DFT results

According to r²SCAN+rVV10, In3TeSe3 [R-3] has a 450 nm reflectance of 34 %, a 550 nm reflectance of 31 %, a 633 nm reflectance of 28 % and a 650 nm reflectance of 28 %.
At the r²SCAN+rVV10 level, orthorhombic AuAsTe [Ima2, #46] shows a 450 nm reflectance of 55 %, a 550 nm reflectance of 49 %, a 633 nm reflectance of 51 % and a 650 nm reflectance of 52 %.